Calculated properties

| formula | symmetry | system | theory | mean atomic volume [Å³/atom] |
|---|---|---|---|---|
| Mg3MnN2O | P4/mmm | - | r²SCAN | 11 |
| Ta2NbIr3Ga3 | Amm2 | Amm2 order with 0% unlike pairs | GGA-PBEsol | 15 |